DFT results

an AgHgCdTe3(11-8) slab (No. 12) was studied in r²SCAN+rVV10, where its work function equals 5.21 eV.
Within DFT (r2SCAN), a Cu9Ta8O24(110) slab (No. 12) is found to have a work function of 3.56 eV.
an AlB2-type ThSi2(10-10) slab was studied in r²SCAN+rVV10, where its work function equals 4.46 eV.
The (105) surface of AcRh2Si2 (I4/mmm) was studied in DFT (r2SCAN), where its work function equals 3.17 eV.
a Ca3SbN(111) slab (No. 63) was studied in DFT (r2SCAN), where its work function equals 2.48 eV.
Within DFT (r2SCAN), a hexagonal Ni3N(10-11) slab (spin-paired calculation) is found to have a work function of 4.47 eV.
a Sr5Ge3(102) slab (No. 130) was studied in DFT (r2SCAN), where its work function equals 2.71 eV.
a PdAs2(010) slab (No. 58) was studied in r²SCAN+rVV10, where its work function equals 5.11 eV.